Computed values

Ca4RhAg3 (space group R-3m), (10-10) surface, 5.8 Å film / HSE06 / workfunction 2.94 eV
AuSn (space group #221), (110) surface, 7.4 Å film / PBEsol+D3(BJ) / workfunction 4.46 eV
PtRuHfSi₂ (space group #119), (100) surface, 5.9 Å film / HISS+SOC / workfunction 4.77 eV
Au₂CoLa₅ (space group #55), (010) surface, 6.2 Å film / PBEsol / workfunction 3.15 eV
Pd3Ni, (0001) film, about 9 Å thick / PBEsol / workfunction 5.28 eV
Sn₂GaNb₅ (space group #15), (100) surface, 10.6 Å film / BEEF-vdW / workfunction 4.47 eV
Ag2In (space group Pnma), (100) surface, 11.9 Å film / PBEsol / workfunction 4.36 eV
Zn₃PdRh₂ (space group #123), (110) surface, 8.4 Å film / SOGGA / workfunction 4.77 eV